DFT results

| Formula | Space group | Theory | Remark | Energy of formation [eV/atom] |
|---|---|---|---|---|
| YCdNS | R$\bar{3}$m | rVV10 | - | -0.83 |
| potassium tantalum niobium oxide (K$_2$TaNbO$_6$) | Imm2 | DFT-r2SCAN | - | -2.85 |
| silver aluminum oxide (AgAlO$_2$) | P6$_3$/mmc | DFT (LDA) | doubtful: it includes the strain energy of another functional's geometry | -2.26 |
| Be$_2$Hg$_2$STe$_3$ | Pmm2 | AM05 | doubtful: it includes the strain energy of another functional's geometry | -0.22 |
| titanium tin carbide (Ti$_3$SnC) | Pm$\bar{3}$m | SG4 | - | -0.69 |
| Ti$_5$WIn$_2$ intermetallic | I4/mmm | DFT-PBEsol | - | -0.18 |
| CdGe$_2$O$_5$ | C2/c | DFT (LDA) | doubtful: it includes the strain energy of another functional's geometry | -1.81 |
| potassium thallium tantalum selenide (K$_2$TlTaSe$_4$) | I$\bar{4}$2m | r2SCAN+D3(BJ)-ATM | - | -1.12 |